Relaxed structures from a DFT study of the aqueous cleavage of the Sn-N bond of SnF3-NHSn(OH)3 (a cluster model of the oxidised surface of a nitride of Sn) by HF with H3O⁺; 3 further explicit waters, its parts already together

They can include metastable forms and fragments. Learned potentials proposed many of the starting structures.

The reactants' complex (4 F, 14 H, 1 N, 7 O and 2 Sn atoms, charge +1, singlet), relaxed in B3LYP-D4 in a continuum of water:
28
pbc="F F F"
O 0.341 -0.923 1.892
Sn 0.61 -1.632 0.052
O 1.65 -3.21 -0.492
O 2.528 -0.643 0.107
N -0.17 -0.173 -1.265
Sn -0.96 1.758 -0.592
F -2.017 1.858 -2.269
F 0.645 2.632 -1.413
F -1.652 3.504 0.026
F -3.263 -1.415 0.011
O -1.231 -2.705 -0.058
O -2.491 0.797 0.48
O 0.113 1.65 1.286
O 2.593 1.949 0.341
H -0.44 -1.317 2.317
H -3.252 1.359 0.702
H 3.17 -0.925 -0.567
H 0.563 0.058 -1.948
H 2.586 0.366 0.183
H -1.304 -3.482 0.524
H -2.143 -2.157 -0.009
H -0.923 -0.616 -1.81
H -2.853 -0.192 0.242
H 1.063 -3.95 -0.727
H 1.074 1.881 1.167
H 0.123 0.73 1.69
H 3.404 2.417 0.593
H 2.238 2.381 -0.463

The products' complex (4 F, 14 H, 1 N, 7 O and 2 Sn atoms, charge +1, singlet), relaxed in B3LYP-D4 in a continuum of water:
28
pbc="F F F"
O 1.427 0.91 -1.141
Sn 1.635 -0.924 -0.356
O 3.324 -1.928 -0.515
O 0.151 -1.634 0.787
N 0.786 -1.728 -2.194
Sn -1.518 2.008 1.364
F -3.422 2.002 0.815
F -1.283 3.933 0.968
F -2.003 2.309 3.261
F 0.43 1.893 1.878
O 2.222 0.044 1.538
O -1.044 1.537 -0.635
O -1.667 -0.098 1.706
O -1.957 -0.659 -1.739
H 2.015 1.556 -0.713
H -0.06 1.41 -0.84
H -0.307 -2.393 0.389
H 0.819 -2.753 -2.227
H -2.597 -0.525 -2.457
H 1.577 0.775 1.757
H 3.111 0.443 1.54
H -0.206 -1.435 -2.249
H -1.49 0.717 -1.023
H 3.913 -1.786 0.246
H -1.813 -0.35 2.635
H 1.275 -1.373 -3.024
H -0.918 -0.699 1.339
H -2.401 -1.251 -1.11

An intermediate (4 F, 14 H, 1 N, 7 O and 2 Sn atoms, charge +1, singlet), relaxed in B3LYP-D4 in a continuum of water:
28
pbc="F F F"
O 1.665 0.083 2.039
Sn 0.99 0.984 0.142
O -0.804 1.581 0.899
O 2.034 2.645 0.465
N 0.451 -1.036 -0.295
Sn -1.145 -2.144 0.681
F -2.552 -3.189 1.598
F -0.056 -1.913 2.372
F -2.188 -2.023 -1.036
F -0.229 -3.831 0.164
O 2.957 0.36 -0.707
O -2.229 -0.421 1.35
O 0.345 1.459 -1.856
O -1.9 0.351 -2.423
H 1.79 0.703 2.779
H -1.723 0.478 1.199
H 1.488 3.303 0.927
H 0.275 -1.104 -1.306
H -2.023 -0.511 -1.967
H 3.614 1.078 -0.744
H 2.956 -0.056 -1.589
H 1.295 -1.601 -0.136
H -0.707 2.175 1.661
H -3.121 -0.333 0.972
H 0.309 2.41 -2.06
H -0.562 1.045 -2.121
H 1.078 -0.653 2.359
H -2.007 0.162 -3.368

The products' complex (4 F, 14 H, 1 N, 7 O and 2 Sn atoms, charge +1, singlet), relaxed in B3LYP-D4 in a continuum of water:
28
pbc="F F F"
O 0.284 0.79 -1.342
Sn 0.81 -1.072 -0.731
O 2.822 -0.586 -1.613
O -1.07 -1.34 0.016
N 0.336 -1.896 -2.706
Sn -1.761 2.155 1.806
F -3.735 2.27 1.675
F -1.557 4.111 1.571
F -1.799 2.25 3.784
F 0.249 1.961 1.839
O 1.557 -0.131 1.101
O -1.728 1.826 -0.284
O -1.896 0.044 1.919
O 1.648 -2.818 -0.222
H 1.016 1.428 -1.364
H -2.021 2.574 -0.832
H -1.262 -2.272 0.209
H 0.528 -2.903 -2.75
H 1.91 -2.845 0.712
H 1.663 -0.723 1.867
H 1.039 0.667 1.412
H -0.656 -1.762 -2.934
H -0.866 1.41 -0.724
H 3.133 0.334 -1.538
H -1.541 -0.341 2.739
H 0.884 -1.445 -3.447
H -1.529 -0.538 1.113
H 3.543 -1.147 -1.274

The reactants' complex (4 F, 14 H, 1 N, 7 O and 2 Sn atoms, charge +1, singlet), relaxed in B3LYP-D4 in a continuum of water:
28
pbc="F F F"
O -0.536 -0.152 1.999
Sn 0.13 -1.001 0.277
O 0.885 -2.014 -1.559
O 1.951 -0.107 0.35
N -0.786 0.576 -0.894
Sn -0.487 2.683 -0.525
F -2.44 3.045 -0.651
F -0.112 4.575 -0.075
F -0.15 3.014 -2.455
F -1.321 -3.559 -1.997
O -1.392 -2.354 0.076
O -0.673 2.346 1.598
O 1.613 2.329 -0.238
O 1.115 -2.701 1.289
H 0.232 -2.61 -1.994
H -1.462 2.738 2.011
H 2.635 -0.555 -0.174
H -0.53 0.417 -1.877
H 1.859 1.354 0.017
H -2.258 -1.987 0.318
H -1.445 -3.071 -1.1
H -1.803 0.426 -0.856
H -0.635 1.346 1.87
H 1.247 -1.431 -2.25
H -0.028 -0.42 2.782
H 2.042 2.923 0.402
H 1.823 -2.477 1.92
H 0.525 -3.334 1.737
